At the transition-state theory on optB88-vdW//r2SCAN+rVV10 level, the reaction Ru(PhEt)(Et-chd) → Ru(Et-chd)* + PhEt* (Ru(PhEt)(Et-chd) = (1-ethyl-1,4-cyclohexadiene)(ethylbenzene)ruthenium) on bare Co(0001) surface (1.47 nm² cell, gas at 10 Pa) (remark: r2SCAN+rVV10 missed its lab check on sticking probabilities; from a constrained structure, not a true saddle; with estimated vibrations) shows a log10 of the reverse rate constant in s⁻¹ (250 °C) of 5.5 and a log10 of the reaction probability per collision (250 °C) of 0.0.
According to transition-state theory on optB88-vdW//r2SCAN+rVV10, the reaction RuO4 → RuO3* + O* at a full inhibitor layer of diethyl sulfide (bound by Et2S → C2H5S* + C2H5*; 2.2 per nm²) on pristine TiN(100) (1.78 nm² cell, gas at 10 Pa) (remark: not checked against measurements; an unconfirmed saddle; other bonds change too; with estimated vibrations) has a log10 of the reverse rate constant in s⁻¹ (250 °C) of 5.8 and a log10 of the reaction probability per collision (250 °C) of 0.0.
At the transition-state theory on HSE06-D3(BJ)//r2SCAN+rVV10 level, the reaction SiMe2(NMe2)2 → SiMe2(NMe2)* + NMe2* (SiMe2(NMe2)2 = bis(dimethylamino)dimethylsilane) on wurtzite-structure (B4) CoO(0001) with 5.7 bridging OH per nm², standing in for the native oxide of cobalt (1.40 nm² cell, gas at 10 Pa) (remark: r2SCAN+rVV10 missed its lab check on sticking probabilities) shows a log10 of the reverse rate constant in s⁻¹ (250 °C) of 1.3.
According to transition-state theory on r2SCAN+rVV10, the reaction TiBr4 → TiBr3* + Br* at a full inhibitor layer of butanethiol (bound by BuSH → C4H9S* + ½ H2; 6.1 per nm²) on bare Cu(111) (1.48 nm² cell, gas at 10 Pa) (remark: not checked against measurements; a product has no bond to the surface, and might desorb; an inhibitor lifts off the surface, over an unknown barrier; from a constrained structure, not a true saddle; includes a rearrangement of the surface; the inhibitors move aside, over an unknown barrier; the top may be a constrained point on the way into the layer; with estimated vibrations) has a log10 of the reverse rate constant in s⁻¹ (400 °C) of -2.9.
According to transition-state theory on r2SCAN+rVV10, the reaction [C2H5O]* + HfCl4 → Cl* + [C2H5O]HfCl3 at a full inhibitor layer of ethanol (bound by EtOH → C2H5O* + ½ H2; 7.8 per nm²), less one molecule per cell, on distorted cubic TaN(100), bare (1.54 nm² cell, gas at 10 Pa) (remark: not checked against measurements; a higher saddle may lie on the way; an unconfirmed saddle; in the adsorbed product the ligand only bridges to the surface; its electronic state is in doubt; the ideal slab's distortion is peculiar to this cell; with estimated vibrations) has a log10 of the reverse rate constant in s⁻¹ (250 °C) of 5.1.
According to transition-state theory on optB88-vdW//r2SCAN+rVV10, the reaction [C4H10O3Si]H* + MoCl5 → [C4H10O3Si]MoCl4* + HCl at a full inhibitor layer of butyltrihydroxysilane (bound by Si(nBu)(OH)3 + NH2* → SiC4H11O3* + NH3; 3.4 per nm²) on NH2/NH-terminated amorphous Si3N4 (4.3 NH2/nm², 4.3 NH/nm²) (1.16 nm² cell, gas at 10 Pa) (remark: not checked against measurements; from a constrained structure, not a true saddle; its edge-sharing tetrahedra may be unusually reactive; one patch of a glass that a learned potential made; the slab has a lower form; with estimated vibrations) has a log10 of the reverse rate constant in s⁻¹ (400 °C) of 10.5 and a log10 of the reaction probability per collision (400 °C) of -7.4.
At the transition-state theory on r2SCAN+rVV10 level, the reaction Ru(tmm)(CO)3 → Ru(tmm)(CO)2* + CO (Ru(tmm)(CO)3 = tricarbonyl(trimethylenemethane)ruthenium) on clean, unfunctionalized surface of amorphous Al2O3 (1.11 nm² cell, gas at 10 Pa) (remark: this method missed its lab check on sticking probabilities; one patch of a glass that a learned potential made) shows a log10 of the reverse rate constant in s⁻¹ (250 °C) of 12.6 and a log10 of the reaction probability per collision (250 °C) of -4.4.
According to transition-state theory on HSE06-D3(BJ)//r2SCAN+rVV10, the reaction [C4H10O3P]H* + Hf(NMe2)4 → [C4H10O3P]Hf(NMe2)3* + HNMe2 (Hf(NMe2)4 = tetrakis(dimethylamido)hafnium) at a full inhibitor layer of butylphosphonic acid (bound by BuPO3H2 + OH* → PC4H10O3* + H2O; 4.5 per nm²), less one molecule per cell, on hydroxylated ZrO2(-111) in the monoclinic phase, with 4.5 bridging OH/nm² (1.33 nm² cell, gas at 10 Pa) (remark: not checked against measurements; a chelated product may be lower; the reference layer relaxed to a lower form; the top may be a constrained point on the way into the layer; with estimated vibrations) has a log10 of the reverse rate constant in s⁻¹ (250 °C) of 1.6.
According to transition-state theory on r2SCAN+rVV10, the reaction Hf(NEtMe)4 → HfC12H32N4(H)* (in which the surface's O-H bond parts, with what it took from the surface in brackets; Hf(NEtMe)4 = tetrakis(ethylmethylamido)hafnium) at a full inhibitor layer of aniline (bound by aniline + OH* → C6H6N* + H2O; 4.2 per nm²), less one molecule per cell, on a-HfO2 slab with 6.7 surface OH per nm² (1.19 nm² cell, gas at 10 Pa) (remark: not checked against measurements; one patch of a glass that a learned potential made; with estimated vibrations) has a log10 of the reverse rate constant in s⁻¹ (250 °C) of 9.6.
At the transition-state theory on rev-vdW-DF2//r2SCAN+rVV10 level, the reaction C4H11OSi* → CH2* + C3H9OSi* at a full inhibitor layer of methoxytrimethylsilane (bound by SiMe3(OMe) → SiC4H11O* + ½ H2; 2.5 per nm²) on bare Ru(0001) surface (1.57 nm² cell) (remark: r2SCAN+rVV10 missed its lab check on layers' densities and losses; an unconfirmed saddle; some of the layer's molecules broke further as it was packed; the products may lie far above their lowest places; with estimated vibrations) shows a log10 of the reverse rate constant in s⁻¹ (250 °C) of 5.8.
According to transition-state theory on optB88-vdW//r2SCAN+rVV10, the reaction C3H7Si* → C3H7* + Si* at a full inhibitor layer of trichloro(propyl)silane (bound by Si(nPr)Cl3 → SiC3H7* + 3 Cl*; 2.0 per nm²) on bare Mo(110) surface (1.54 nm² cell) (remark: r2SCAN+rVV10 missed its lab check on layers' densities and losses; other bonds change too; the products may lie far above their lowest places; with estimated vibrations) has a log10 of the reverse rate constant in s⁻¹ (250 °C) of 8.4.
At the transition-state theory on optB88-vdW//r2SCAN+rVV10 level, the reaction MoO2Cl2 → MoOCl2* + O* at a full inhibitor layer of aniline (bound by aniline → C6H6N* + ½ H2; 2.7 per nm²) on bare W(110) surface (1.48 nm² cell, gas at 10 Pa) (remark: not checked against measurements; a higher saddle may lie on the way; from a constrained structure, not a true saddle; other bonds change too; with estimated vibrations) shows a log10 of the reverse rate constant in s⁻¹ (400 °C) of 12.1 and a log10 of the forward rate per site in s⁻¹, ignoring the reverse reaction (400 °C) of 4.2.
According to transition-state theory on r2SCAN+rVV10, the reaction Si(nPr)(OMe)3 → C6H15O3Si* + H* (by C-H scission; Si(nPr)(OMe)3 = trimethoxy(propyl)silane) on bare (001) face of TiSi2 in the C54 structure (Strukturbericht notation) (1.57 nm² cell, gas at 10 Pa) (remark: this method missed its lab check on sticking probabilities; a lower, reacted state exists; the slab has a lower form) has a log10 of the reverse rate constant in s⁻¹ (250 °C) of 11.6 and a log10 of the reaction probability per collision (250 °C) of 0.0.
At the transition-state theory on optB88-vdW//r2SCAN+rVV10 level, the reaction O-H* + MoF6 → O-MoF5* + HF (with that O pulled off the surface in the product's settled form) on a-InGaZnO4 slab with 6.9 surface OH per nm² (1.16 nm² cell, gas at 10 Pa) (remark: r2SCAN+rVV10 missed its lab check on sticking probabilities; a lower, reacted state exists; one patch of a glass that a learned potential made; other bonds change too; the slab has a lower form; with estimated vibrations) shows a log10 of the reverse rate constant in s⁻¹ (250 °C) of 7.4 and a log10 of the reaction probability per collision (250 °C) of 0.0.
According to transition-state theory on r2SCAN+rVV10, the reaction [C4H9O3P]H* + Ru(EtCp)2 → [C4H9O3P]Ru(EtCp)* + EtCpH (Ru(EtCp)2 = bis(ethylcyclopentadienyl)ruthenium) at a full inhibitor layer of butylphosphonic acid (bound by BuPO3H2 + OH* → PC4H10O3* + H2O; 3.4 per nm²) on amorphous MoO3 with 4.1 OH per nm² (a model of molybdenum's native oxide) (1.46 nm² cell, gas at 10 Pa) (remark: not checked against measurements; a structure isn't fully relaxed; its electronic state is in doubt; may be too low, as electrons probably enter the slab's coarsely sampled conduction band; one patch of a glass that a learned potential made; with estimated vibrations) has a log10 of the reverse rate constant in s⁻¹ (250 °C) of 3.2, a Arrhenius activation energy of desorption of the gaseous product (250 °C) of 1.56 eV, a log10 of the prefactor of desorption of the gaseous product in s⁻¹ (250 °C) of 18.3 and a log10 of the rate constant of desorption of the gaseous product in s⁻¹ (250 °C) of 3.3.
According to transition-state theory on r2SCAN+rVV10, the reaction O-H* + Ta(NMe2)5 → O-Ta(NMe2)4* + HNMe2 (Ta(NMe2)5 = pentakis(dimethylamido)tantalum) on native-oxide model for ruthenium consisting of a disordered RuO2 layer on Ru(0001) with 3.8 OH per square nanometre (1.57 nm² cell, gas at 10 Pa) (remark: this method missed its lab check on sticking probabilities; a structure isn't fully relaxed; one patch of a glass that a learned potential made) has a log10 of the reverse rate constant in s⁻¹ (250 °C) of 10.6 and a log10 of the reaction probability per collision (250 °C) of 0.0.